Simulation summary

According to r²SCAN+rVV10, amorphous Sn0.35Zr0.28Zn0.21In0.16O1.71 (remark: a learned potential made the glass) has a density (d) of 6.104 g/cc, a Young's modulus of 118 GPa, a cation coordination number (mean) of 5.65, an avg. bond length of 2.090 Å and a formation energy per atom of -2.30 eV/atom.

At the r²SCAN+rVV10 level, amorphous Ti63Al24La13 oxide (remark: a learned potential made the glass) shows a density (d) of 4.221 g/cc, a Young's modulus of 126 GPa, a cation coordination number (mean) of 5.75, an avg. bond length of 2.026 Å and a formation energy per atom of -3.37 eV/atom.

At the r²SCAN with HSE06's shift level, amorphous La0.7Ta0.3O1.8 (remark: a learned potential made the glass) shows a calculated Tauc-plot optical bandgap of 5.09 eV and a n(633 nm) of 2.083.

According to DFT (r2SCAN), amorphous HfZrOxNy (Hf:Zr = 62:38, O:N = 53:47) (remark: a learned potential made the glass) has a static dielectric constant of 26.4.

According to r²SCAN with HSE06's shift, amorphous Si95Zr5 oxynitride with 7% N (remark: a learned potential made the glass) has a calculated Tauc-plot optical bandgap of 5.58 eV and a n(633 nm) of 1.548.

At the r²SCAN+rVV10 level, amorphous Al0.42Hf0.42Ti0.16O1.79 (remark: a learned potential made the glass) shows a density (d) of 6.286 g/cc, a Young's modulus of 141 GPa, a cation coordination number (mean) of 5.51, an avg. bond length of 1.971 Å and a formation energy per atom of -3.45 eV/atom.

At the r²SCAN+rVV10 level, amorphous Sc0.29Ti0.27Zr0.25La0.19O1.76 (remark: a learned potential made the glass) shows a density (d) of 4.835 g/cc, a Young's modulus of 112 GPa, a cation coordination number (mean) of 6.22, an avg. bond length of 2.167 Å and a formation energy per atom of -3.64 eV/atom.

At the DFT (r2SCAN) level, amorphous Ta0.51Ti0.25Hf0.24O2.255 (remark: a learned potential made the glass) shows a static dielectric constant of 21.5.

At the r²SCAN+rVV10 level, amorphous Sn73Ga16Zn11 oxide (remark: a learned potential made the glass) shows a density (d) of 6.325 g/cc, a Young's modulus of 125 GPa, a cation coordination number (mean) of 5.60, an avg. bond length of 2.042 Å and a formation energy per atom of -1.76 eV/atom.

At the DFT (r2SCAN) level, amorphous As49In8Se43 (remark: a learned potential made the glass) shows a static dielectric constant of 14.5.

According to r²SCAN+rVV10, amorphous Ti0.7Al0.3O1.85 (remark: a learned potential made the glass) has a density (d) of 3.723 g/cc, a Young's modulus of 136 GPa, a cation coordination number (mean) of 5.35, an avg. bond length of 1.906 Å and a formation energy per atom of -3.26 eV/atom.

According to DFT (r2SCAN), amorphous SiBOxNy (Si:B = 90:10, O:N = 32:68) (remark: a learned potential made the glass) has a static dielectric constant of 7.00.

At the r²SCAN with HSE06's shift level, amorphous Hf46Ba32Zr22 oxide (remark: a learned potential made the glass) shows a calculated Tauc-plot optical bandgap of 5.31 eV and a n(633 nm) of 1.982.

At the DFT (r2SCAN) level, amorphous Si0.52C0.26N0.22 (2.328 g/cm3) (remark: a learned potential made the glass) shows a static dielectric constant of 11.4.

At the DFT (r2SCAN) level, amorphous Co78Si12B10 (remark: a learned potential made the glass) shows a density (d) of 8.051 g/cc, an average atomic coordination of 12.3, an avg. bond length of 2.450 Å and a formation energy per atom of -0.0189 eV/atom.

According to r²SCAN+rVV10, amorphous Ge42Sb24Se23Te11 (remark: a learned potential made the glass) has a density (d) of 5.362 g/cc, a Young's modulus of 37.2 GPa, an average atomic coordination of 3.15, an avg. bond length of 2.611 Å and a formation energy per atom of 0.0118 eV/atom.

According to DFT (r2SCAN), amorphous As19Ge17Si10Te54 (remark: a learned potential made the glass) has a static dielectric constant of 18.9.

At the DFT (r2SCAN) level, amorphous Si0.83Y0.17O1.915 (remark: a learned potential made the glass) shows a static dielectric constant of 5.87.

At the DFT (r2SCAN) level, amorphous Si–N–H (48 at.% Si, 23 at.% N and 29 at.% H, 2.464 g/cm3) (remark: a learned potential made the glass) shows a static dielectric constant of 10.9.

At the r²SCAN+rVV10 level, amorphous Hf0.58Si0.22Zr0.2O2 (remark: a learned potential made the glass) shows a density (d) of 7.106 g/cc, a Young's modulus of 136 GPa, a cation coordination number (mean) of 5.87, an avg. bond length of 2.038 Å and a formation energy per atom of -3.53 eV/atom.

At the r²SCAN+rVV10 level, amorphous Ta82Te18 oxide (remark: a learned potential made the glass) shows a density (d) of 7.192 g/cc, a Young's modulus of 85.6 GPa, a cation coordination number (mean) of 5.37, an avg. bond length of 1.956 Å and a formation energy per atom of -2.72 eV/atom.

At the r²SCAN+rVV10 level, amorphous Ti0.76Hf0.24O2 (remark: a learned potential made the glass) shows a density (d) of 5.379 g/cc, a Young's modulus of 120 GPa, a cation coordination number (mean) of 5.84, an avg. bond length of 1.987 Å and a formation energy per atom of -3.40 eV/atom.

According to DFT (r2SCAN), amorphous Zn0.5In0.31W0.19O1.535 (remark: a learned potential made the glass) has a static dielectric constant of 14.8.

According to DFT (r2SCAN), amorphous AlSiOxNy (Al:Si = 56:44, O:N = 71:29) (remark: a learned potential made the glass) has a static dielectric constant of 7.41.